HSE06 (partly with r²SCAN force constants) + T-matrix and Boltzmann transport run on zinc-blende AlAs [F-43m], P on Al's site, neutral (remark: the same calculation in r2SCAN missed its lab check; from a small supercell, whose images affect the defect strongly; the force constants are rough) finished: defect concentration at which κ_latt(300 K) is 10% below its defect-free value = 1.1e+18 per cm³, defect concentration at which κ_latt(300 K) is 50% below its defect-free value = 2.1e+19 per cm³
PBEsol (partly with r²SCAN force constants) + T-matrix and Boltzmann transport run on zinc-blende Ge0.5Si0.5 [#216], Mg_Ge, ordered structure, neutral charge state, 2 unpaired electrons (remark: the same calculation in r2SCAN missed its lab check; leaves out scattering by the defect's spin or reorientation; the change in the bonds probably reaches beyond the atoms calculated; rough, as its electronic state depends on the k-points; the real, disordered material conducts heat much less well) finished: defect concentration at which κ_latt(300 K) is 10% below its defect-free value = 2.6e+18 per cm³, defect concentration at which κ_latt(300 K) is 50% below its defect-free value = 4.1e+19 per cm³
HSE06 (partly with r²SCAN force constants) + T-matrix and Boltzmann transport run on wurtzite GaN [P63mc], Ti on Ga's site, charge +1, no free-carrier scattering, averaged over directions (remark: the same calculation in r2SCAN missed its lab check on dopants that give free carriers; the defect's scattering is probably a little low; from a small supercell, whose images affect the defect strongly) finished: defect concentration at which κ_latt(300 K) is 10% below its defect-free value = 3e+19 per cm³, defect concentration at which κ_latt(300 K) is 50% below its defect-free value = 5.2e+20 per cm³
r²SCAN + T-matrix and Boltzmann transport run on cubic In2O3, Pt_In, In(S6) site, q = +1, without phonon-carrier scattering (remark: this method missed its lab check on dopants that give free carriers; the defect's scattering is probably a little low) finished: defect concentration at which κ_latt(300 K) is 10% below its defect-free value = 1.8e+20 per cm³
r²SCAN + T-matrix and Boltzmann transport run on cubic InP [#216], As_In, +2 charge state, excluding phonon scattering by free carriers (remark: this method missed its lab check on dopants that give free carriers; the defect's scattering is probably a little low) finished: defect concentration at which κ_latt(300 K) is 10% below its defect-free value = 6.6e+18 per cm³, defect concentration at which κ_latt(300 K) is 50% below its defect-free value = 1e+20 per cm³
PBEsol (partly with r²SCAN force constants) + T-matrix and Boltzmann transport run on 4H-SiC [P63mc], S on C's site, 4H polytype, hexagonal (h) C site, neutral, averaged over directions (remark: the same calculation in r2SCAN missed its lab check; from a small supercell, whose images affect the defect strongly) finished: defect concentration at which κ_latt(300 K) is 10% below its defect-free value = 6.1e+18 per cm³, defect concentration at which κ_latt(300 K) is 50% below its defect-free value = 1.1e+20 per cm³
PBEsol (partly with r²SCAN force constants) + T-matrix and Boltzmann transport run on alpha-Ga2O3 [#167], Sb_Ga, uncharged defects, mean over crystal directions (remark: the same calculation in r2SCAN missed its lab check) finished: defect concentration at which κ_latt(300 K) is 10% below its defect-free value = 6e+19 per cm³
HSE06 (partly with r²SCAN force constants) + T-matrix and Boltzmann transport run on zinc-blende InAs [#216], Sn_As, -1 charge state, excluding phonon scattering by free carriers (remark: the same calculation in r2SCAN missed its lab check on dopants that give free carriers; the defect's scattering is probably a little low) finished: defect concentration at which κ_latt(300 K) is 10% below its defect-free value = 1.7e+19 per cm³, defect concentration at which κ_latt(300 K) is 50% below its defect-free value = 4.3e+20 per cm³
HSE06 (partly with r²SCAN force constants) + T-matrix and Boltzmann transport run on zinc-blende GaAs, H_As, uncharged defect, hydrogen relaxed away from the ideal site, effectively an interstitial with an adjacent vacancy (remark: the same calculation in r2SCAN missed its lab check; from a small supercell, whose images affect the defect strongly; rough, as an atom is too loosely held to be harmonic) finished: defect concentration at which κ_latt(300 K) is 10% below its defect-free value = 1.8e+18 per cm³, defect concentration at which κ_latt(300 K) is 50% below its defect-free value = 2.9e+19 per cm³
HSE06 (partly with r²SCAN force constants) + T-matrix and Boltzmann transport run on diamond (C), Zn_i, charge state q = 0 (remark: the same calculation in r2SCAN missed its lab check; from a small supercell, whose images affect the defect strongly) finished: defect concentration at which κ_latt(300 K) is 10% below its defect-free value = 8.4e+17 per cm³, defect concentration at which κ_latt(300 K) is 50% below its defect-free value = 1.2e+19 per cm³
r²SCAN + T-matrix and Boltzmann transport run on cubic BAs [#216], La_B, uncharged defect, lanthanum relaxed away from the ideal site (remark: this method missed its lab check; rough, as an atom is too loosely held to be harmonic; its structure depends on the supercell's size) finished: defect concentration at which κ_latt(300 K) is 10% below its defect-free value = 2.8e+17 per cm³, defect concentration at which κ_latt(300 K) is 50% below its defect-free value = 2.8e+18 per cm³
HSE06 (partly with r²SCAN force constants) + T-matrix and Boltzmann transport run on tetragonal rutile SnO2, W_Sn, charge state +2, free-carrier scattering neglected, directionally averaged (remark: the same calculation in r2SCAN missed its lab check on dopants that give free carriers; the defect's scattering is probably a little low; the change in the bonds probably reaches beyond the atoms calculated) finished: defect concentration at which κ_latt(300 K) is 10% below its defect-free value = 1.9e+19 per cm³, defect concentration at which κ_latt(300 K) is 50% below its defect-free value = 2.9e+20 per cm³
HSE06 (partly with r²SCAN force constants) + T-matrix and Boltzmann transport run on α-Al2O3 [#167], Ru_Al, charge state -1, free-carrier scattering neglected, directionally averaged (remark: the same calculation in r2SCAN missed its lab check on dopants that give free carriers; the defect's scattering is probably a little low) finished: defect concentration at which κ_latt(300 K) is 10% below its defect-free value = 3e+19 per cm³, defect concentration at which κ_latt(300 K) is 50% below its defect-free value = 5.1e+20 per cm³
r²SCAN + T-matrix and Boltzmann transport run on wurtzite ZnO [P63mc], V on Zn's site, charge +3, no free-carrier scattering, averaged over directions (remark: this method missed its lab check on dopants that give free carriers; the defect's scattering is probably a little low) finished: defect concentration at which κ_latt(300 K) is 10% below its defect-free value = 8.1e+18 per cm³, defect concentration at which κ_latt(300 K) is 50% below its defect-free value = 1.3e+20 per cm³
r²SCAN + T-matrix and Boltzmann transport run on ZnInGaO4 [#160], vanadium replacing zinc, modeled as ordered, net charge +3 per defect, ignoring phonon scattering by free carriers, mean over all directions (remark: this method missed its lab check on dopants that give free carriers; the defect's scattering is probably a little low; the real, disordered material conducts heat much less well) finished: defect concentration at which κ_latt(300 K) is 10% below its defect-free value = 1.5e+19 per cm³, defect concentration at which κ_latt(300 K) is 50% below its defect-free value = 3.6e+20 per cm³
r²SCAN + T-matrix and Boltzmann transport run on diamond cubic Si [Fd-3m], Gd on Si's site, charge +1, Gd relaxed off the site, no free-carrier scattering (remark: this method missed its lab check on dopants that give free carriers) finished: defect concentration at which κ_latt(300 K) is 10% below its defect-free value = 1.2e+18 per cm³, defect concentration at which κ_latt(300 K) is 50% below its defect-free value = 2.5e+19 per cm³